Calculated properties

HSE gives orthorhombic Sr4Sn2Se9 (Pbam) a calculated band gap of 1.58 eV.
HSE predicts that monoclinic ZnBe2Te3 (Cc) has a calculated band gap of 2.77 eV.
HSE gives monoclinic NaBiSeS (C2/m) a calculated band gap of 1.12 eV.
r²SCAN gives orthorhombic KOCN (Ima2) a calculated band gap of 5.42 eV.
HSE predicts that ZnMnSi2O6 (C2/c) has a calculated band gap of 3.98 eV.
HSE gives Nd2S3 (Pnma) (remark: 4f levels left out) a calculated band gap of 1.53 eV. Experiment gives Nd2S3 (phase not stated) a band gap of 2.7 eV.
HSE gives natisite-type Li2VSiO5 a calculated band gap of 4.02 eV.
HSE gives cubic Hg3S2F2 (I213) a calculated band gap of 3.25 eV.